- antifluorite Mg₂C: r2SCAN meta-GGA (remark: without LO-TO splitting) highest optical phonon frequency at Γ 415 cm-1
- Sb₂TeS₂ [C2/m]: r2SCAN+rVV10 (remark: without LO-TO splitting) highest optical phonon frequency at Γ 308 cm-1
- Y5V2O12 [P-1]: r2SCAN+U (remark: has imaginary modes; without LO-TO splitting) highest optical phonon frequency at Γ 752 cm-1
- Ga₂MnBa₄S₆F₄ [Cmce]: r2SCAN meta-GGA (remark: without LO-TO splitting) highest optical phonon frequency at Γ 396 cm-1
- Fe₄DyBaO₇ [P1]: r2SCAN+U (remark: without LO-TO splitting) highest optical phonon frequency at Γ 630 cm-1
- BiMn(BO3)2 [P-1]: r2SCAN+U (remark: without LO-TO splitting) highest optical phonon frequency at Γ 1299 cm-1
- RhPdCo₂O₆ [R3]: r2SCAN+U (remark: without LO-TO splitting) highest optical phonon frequency at Γ 613 cm-1
- SnCu₃ [Cmcm]: r2SCAN meta-GGA (remark: without LO-TO splitting) highest optical phonon frequency at Γ 219 cm-1
- BiLaOSe₂ [P4/nmm]: r2SCAN+rVV10 (remark: has imaginary modes; without LO-TO splitting) highest optical phonon frequency at Γ 467 cm-1
- Sn₂Sr₃O₇ [I4/mmm]: r2SCAN meta-GGA (remark: without LO-TO splitting) highest optical phonon frequency at Γ 730 cm-1
- Ti₈BaO₁₆ [P-1]: r2SCAN+U (remark: without LO-TO splitting) highest optical phonon frequency at Γ 775 cm-1
- Ni₄Fe₃ [Immm]: r2SCAN meta-GGA (remark: without LO-TO splitting) highest optical phonon frequency at Γ 291 cm-1
- VCa₂O₃ [Immm]: r2SCAN+U (remark: without LO-TO splitting) highest optical phonon frequency at Γ 463 cm-1
- NpHg₂O₄ [P-1]: r2SCAN+rVV10 (remark: without LO-TO splitting) highest optical phonon frequency at Γ 666 cm-1
- K₂TiI₆O₁₈ [R-3]: r2SCAN meta-GGA (remark: without LO-TO splitting) highest optical phonon frequency at Γ 838 cm-1
- h-RuHfP: r2SCAN meta-GGA (remark: without LO-TO splitting) highest optical phonon frequency at Γ 363 cm-1
- FeLa₂LiO₆ [R-3]: r2SCAN+U (remark: without LO-TO splitting) highest optical phonon frequency at Γ 676 cm-1
- Cu3NiF6 [P-1]: r2SCAN+U (remark: without LO-TO splitting) highest optical phonon frequency at Γ 508 cm-1
- Sn₂ZrO₆ [P-31m]: r2SCAN meta-GGA (remark: without LO-TO splitting) highest optical phonon frequency at Γ 715 cm-1
- GaAuTe [P2₁/c]: r2SCAN+rVV10 (remark: without LO-TO splitting) highest optical phonon frequency at Γ 247 cm-1
- MnSrSi₂O₆ [C2/c]: r2SCAN+U (remark: without LO-TO splitting) highest optical phonon frequency at Γ 1048 cm-1
- Sr₄LiSi₄N₈F [P4nc]: r2SCAN meta-GGA (remark: without LO-TO splitting) highest optical phonon frequency at Γ 1124 cm-1
- VLi₂Br₄ [Cmmm]: r2SCAN+U (remark: without LO-TO splitting) highest optical phonon frequency at Γ 317 cm-1
- PdBaO₂ [Cmcm]: r2SCAN meta-GGA (remark: without LO-TO splitting) highest optical phonon frequency at Γ 576 cm-1